K2TlAlF6 in R-3, no. 148
functional: r2SCAN shifted to the HSE06 gap
refractive index at long wavelengths: 1.53
electronic permittivity: 2.33
refractive index at 589 nm: 1.54
birefringence at long wavelengths: 0.000
birefringence at 589 nm: 0.001
Abbe number: 47

CsGaO2 in Pbca, no. 61
functional: r2SCAN shifted to the HSE06 gap
refractive index at long wavelengths: 1.78
electronic permittivity: 3.17
refractive index at 589 nm: 1.81
birefringence at long wavelengths: 0.004
birefringence at 589 nm: 0.004
Abbe number: 42

C5H9N3S in P-1, no. 2
functional: r2SCAN+rVV10 shifted to the HSE06 gap
refractive index at long wavelengths: 1.89
electronic permittivity: 3.57
refractive index at 589 nm: 2.00
birefringence at long wavelengths: 0.740
birefringence at 589 nm: 0.954
onset of direct absorption at 1 per μm: 3.62 eV

TlHoGeCl6 in P312, no. 149
functional: r2SCAN+rVV10 shifted to the HSE06 gap
refractive index at long wavelengths: 1.92
electronic permittivity: 3.68
refractive index at 589 nm: 1.98
birefringence at long wavelengths: 0.031
birefringence at 589 nm: 0.036
Abbe number: 22

ordered CaTe0.2Se0.8 in I4/m, no. 87
functional: r2SCAN+rVV10 shifted to the HSE06 gap
refractive index at long wavelengths: 2.29
electronic permittivity: 5.23
refractive index at 589 nm: 2.41
birefringence at long wavelengths: 0.000
birefringence at 589 nm: 0.000
Abbe number: 14

BaAl2Te4 in Cccm, no. 66
functional: r2SCAN+rVV10 shifted to the HSE06 gap
refractive index at long wavelengths: 2.52
electronic permittivity: 6.36
refractive index at 589 nm: 2.72
birefringence at long wavelengths: 0.157
birefringence at 589 nm: 0.203
onset of direct absorption at 1 per μm: 3.30 eV

PuTeCl in P2_1/m, no. 11
functional: r2SCAN+rVV10 shifted to the HSE06 gap
refractive index at long wavelengths: 2.49
electronic permittivity: 6.19
refractive index at 589 nm: 3.00
birefringence at long wavelengths: 0.391
birefringence at 589 nm: 0.880
onset of direct absorption at 1 per μm: 1.98 eV

NiU3O10 in P-1, no. 2
functional: r2SCAN+U shifted to the HSE06 gap
refractive index at long wavelengths: 2.15
electronic permittivity: 4.63
refractive index at 589 nm: 2.23
birefringence at long wavelengths: 0.136
birefringence at 589 nm: 0.162
Abbe number: 18

NaCd2AlSe4 in I-42m, no. 121
functional: r2SCAN+rVV10 shifted to the HSE06 gap
refractive index at long wavelengths: 2.29
electronic permittivity: 5.26
refractive index at 589 nm: 2.46
birefringence at long wavelengths: 0.033
birefringence at 589 nm: 0.011
onset of direct absorption at 1 per μm: 2.50 eV

Rb3Se2S in P-62m
functional: r2SCAN+rVV10 shifted to the HSE06 gap
refractive index at long wavelengths: 1.85
electronic permittivity: 3.44
refractive index at 589 nm: 1.93
birefringence at long wavelengths: 0.293
birefringence at 589 nm: 0.337
onset of direct absorption at 1 per μm: 3.88 eV

Mg2PoS in I-42d
functional: r2SCAN+rVV10 shifted to the HSE06 gap
refractive index at long wavelengths: 2.31
electronic permittivity: 5.35
refractive index at 589 nm: 2.48
birefringence at long wavelengths: 0.000
birefringence at 589 nm: 0.029
onset of direct absorption at 1 per μm: 2.56 eV

SrLaNiTaO6 in F-43m, no. 216
functional: r2SCAN+U shifted to the HSE06 gap
refractive index at long wavelengths: 2.08
electronic permittivity: 4.32
refractive index at 589 nm: 2.12
Abbe number: 36
onset of direct absorption at 1 per μm: 4.98 eV
theoretical onset above band gap: 0.18 eV

MgNiMoO(PO4)2 in Pnma, no. 62
functional: r2SCAN+U shifted to the HSE06 gap
refractive index at long wavelengths: 1.83
electronic permittivity: 3.37
refractive index at 589 nm: 1.92
birefringence at long wavelengths: 0.067
birefringence at 589 nm: 0.037
onset of direct absorption at 1 per μm: 2.19 eV

NH4NiGa2(PO4)3·2H2O in C2/c, no. 15
functional: r2SCAN+U shifted to the HSE06 gap
refractive index at long wavelengths: 1.60
electronic permittivity: 2.56
refractive index at 589 nm: 1.61
birefringence at long wavelengths: 0.036
birefringence at 589 nm: 0.038
Abbe number: 73

demicheleite-(I) (bismuth sulfoiodide)
functional: r2SCAN+rVV10 shifted to the HSE06 gap
refractive index at long wavelengths: 3.00
electronic permittivity: 8.98
refractive index at 589 nm: 3.42
birefringence at long wavelengths: 0.373
birefringence at 589 nm: 0.553
onset of direct absorption at 1 per μm: 2.51 eV

3R-tantalum disulfide in R3m, no. 160
functional: r2SCAN+rVV10 shifted to the HSE06 gap
refractive index at long wavelengths: 4.87
electronic permittivity: 23.7
refractive index at 589 nm: 2.67
birefringence at long wavelengths: 2.935
birefringence at 589 nm: 0.481
onset of direct absorption at 1 per μm: 0.55 eV

C19H16FeOS in P1, no. 1
functional: r2SCAN+rVV10 shifted to the HSE06 gap
refractive index at long wavelengths: 1.85
electronic permittivity: 3.43
refractive index at 589 nm: 1.90
birefringence at long wavelengths: 0.277
birefringence at 589 nm: 0.324
Abbe number: 24

Cs3NaHg2Cl8 in P-3m1, no. 164
functional: r2SCAN+rVV10 shifted to the HSE06 gap
refractive index at long wavelengths: 1.71
electronic permittivity: 2.92
refractive index at 589 nm: 1.74
birefringence at long wavelengths: 0.068
birefringence at 589 nm: 0.073
Abbe number: 28

RbInP2S7 in C2, no. 5
functional: r2SCAN+rVV10 shifted to the HSE06 gap
refractive index at long wavelengths: 2.23
electronic permittivity: 4.96
refractive index at 589 nm: 2.33
birefringence at long wavelengths: 0.075
birefringence at 589 nm: 0.101
Abbe number: 15

Sr2CaPbBr8 in P2/m, no. 10
functional: r2SCAN shifted to the HSE06 gap with spin–orbit coupling
refractive index at long wavelengths: 1.86
electronic permittivity: 3.47
refractive index at 589 nm: 1.92
birefringence at long wavelengths: 0.058
birefringence at 589 nm: 0.067
Abbe number: 19

indium(III) bromide in R-3, no. 148
functional: r2SCAN+rVV10 shifted to the HSE06 gap
refractive index at long wavelengths: 2.01
electronic permittivity: 4.03
refractive index at 589 nm: 2.07
birefringence at long wavelengths: 0.022
birefringence at 589 nm: 0.024
Abbe number: 20

CsGaUBr6 in P-31c
functional: r2SCAN+U shifted to the HSE06 gap
refractive index at long wavelengths: 1.76
electronic permittivity: 3.11
refractive index at 589 nm: 1.82
birefringence at long wavelengths: 0.056
birefringence at 589 nm: 0.081
onset of direct absorption at 1 per μm: 2.65 eV

calcium magnesium orthosilicate olivine
functional: r2SCAN shifted to the HSE06 gap
refractive index at long wavelengths: 1.64
electronic permittivity: 2.68
refractive index at 589 nm: 1.65
birefringence at long wavelengths: 0.004
birefringence at 589 nm: 0.005
Abbe number: 69
observed: refractive index = 1.65 (monticellite, at 589 nm, single value), size of the birefringence = 0.017 (monticellite, at 589 nm)

TlUOsO6 in Imma
functional: r2SCAN shifted to the HSE06 gap
refractive index at long wavelengths: 2.63
electronic permittivity: 6.93
refractive index at 589 nm: 3.67
birefringence at long wavelengths: 0.598
birefringence at 589 nm: 2.138
onset of direct absorption at 1 per μm: 1.96 eV